First-principles data

Calculations on LaAl₄ [I4/mmm, no. 139] with r2SCAN yield an electric field gradient Vzz at La of 3.99 ×10²¹ V/m², a (Vxx − Vyy)/Vzz at the La site of 0.00, a La NQCC (absolute value) of 19.9 MHz and a highest zero-field quadrupole resonance frequency of the La nuclei of 4.26 MHz. With r2SCAN, we obtain for YZrAu₆ [Pmm2, no. 25] an interband part of Im ε(ω) at a photon energy of 0.5 eV of 86, an interband part of Im ε(ω) at a photon energy of 0.75 eV of 56, an interband part of Im ε(ω) at a photon energy of 1 eV of 38, an interband part of Im ε(ω) at a photon energy of 1.25 eV of 23, an interband part of Im ε(ω) at a photon energy of 1.5 eV of 16 and an interband part of Im ε(ω) at a photon energy of 2 eV of 15. Calculations on K2TaF6 [P42/mnm] with r2SCAN yield a magnitude of ms(Ta) with SOC of 0.39 Bohr magnetons and a total spin magnetic moment with spin-orbit coupling of 0.95 μB per formula unit. Calculations on Rb₂NaNpO₄ [P2/m, no. 10] with r2SCAN yield a Np local moment of 1.73 Bohr magnetons.